DFT results

barium nickel boride Ba3Ni7B2 in R-3m | r²SCAN | interband ε2 (3 eV) 14 | interband ε2 (5 eV) 6.8
Ga-Sn-Bi compound GaSnBi2 in P4/mmm | r2SCAN+rVV10 | field gradient Vzz (Ga) -0.01 ×10²¹ V/m² | field gradient Vzz (Sn) 0.84 ×10²¹ V/m² | field gradient's asymmetry (Sn) 0.00 | field gradient Vzz (Bi) -15.6 ×10²¹ V/m² | field gradient's asymmetry (Bi) 0.25 | quadrupole coupling size (Bi) 159 MHz